Calculated properties

SiH4 on Si-terminated C54 TiSi2(111) with 17.6 preadsorbed Ti atoms per nm² (1.36 nm² cell) was studied in r²SCAN+rVV10//rev-vdW-DF2 (remark: the same calculation in rev-vdW-DF2 missed its lab check on clean surfaces; may include the slab's own magnetism; an adsorbed state may be short-lived; it may split as it lands), where its binding energy to the surface (negative if bound) equals -0.48 eV.
H2/Si0.5Ge0.5(100)-p(2×2), bare surface, buckled dimers (coverage 0.82 per nm², intact) was studied in ωB97M-V//r²SCAN+rVV10 (remark: the same calculation in r2SCAN+rVV10 missed its lab check; one random arrangement of the alloy), where its ΔE_ads (negative means binding) equals -0.09 eV.